First-principles data

wurtzite AlN with 33.3% Sc on the cation sublattice, the Sc atoms occupying only every other basal plane, stress-free, Al32Sc16N48 cell by PBEsol (remark: the same calculation in r2SCAN+rVV10 missed its lab check) → square of the thickness-mode electromechanical coupling factor kt 15.8 %
Y-doped wurtzite Al0.75Sc0.25N with Y on 12.5% of cation sites, stress-free, one quasi-random Al30Sc12Y6N48 cell by r2SCAN+rVV10 (remark: this method missed its lab check) → square of the thickness-mode electromechanical coupling factor kt 20.4 %
wurtzite-structure AlN containing 8.33 at.% magnesium and 8.33 at.% zirconium relative to total cations, (0001) film at -3% biaxial strain, one quasi-random Al40Mg4Zr4N48 cell by r2SCAN (remark: the same calculation in r2SCAN+rVV10 missed its lab check) → square of the thickness-mode electromechanical coupling factor kt 4.2 %
wurtzite AlN with 8.33% Y on the cation sublattice, the Y atoms occupying only every other basal plane, stress-free, Al44Y4N48 cell by LDA (remark: the same calculation in r2SCAN+rVV10 missed its lab check) → square of the thickness-mode electromechanical coupling factor kt 9.3 %
In-doped wurtzite AlN with In on 33.3% of cation sites, (0001) film at +3% biaxial strain, one quasi-random Al32In16N48 cell by r2SCAN (remark: the same calculation in r2SCAN+rVV10 missed its lab check) → square of the thickness-mode electromechanical coupling factor kt 11.1 %
wurtzite-structure AlN containing 8.33 at.% zinc and 8.33 at.% titanium relative to total cations, (0001) film at +2% biaxial strain, one quasi-random Al40Zn4Ti4N48 cell by r2SCAN (remark: the same calculation in r2SCAN+rVV10 missed its lab check) → square of the thickness-mode electromechanical coupling factor kt 13.5 %
wurtzite-structure AlN containing 25 at.% magnesium and 12.5 at.% tantalum relative to total cations, (0001) film at 0% biaxial strain, one quasi-random Al30Mg12Ta6N48 cell by r2SCAN (remark: the same calculation in r2SCAN+rVV10 missed its lab check) → square of the thickness-mode electromechanical coupling factor kt 14.2 %
wurtzite GaN with Zn on 2.08% of the cation sites and O on 2.08% of the anion sites, stress-free, one quasi-random Ga47ZnN47O cell by r2SCAN (remark: not checked against measurements) → square of the thickness-mode electromechanical coupling factor kt 1.4 %